Compound	Space group	Method	Phonon energy at 50% accumulation of the 77 K electrical resistivity [meV]
WN (tungsten mononitride)	Cm, monoclinic	DFT (r2SCAN)	14
TiP-type hafnium phosphide	P6$_{3}$/mmc, hexagonal	DFT (r2SCAN)	14
L12 TaIr3	Pm-3m	DFT (r2SCAN)	18
Hf2N	P-3m1	DFT (r2SCAN)	14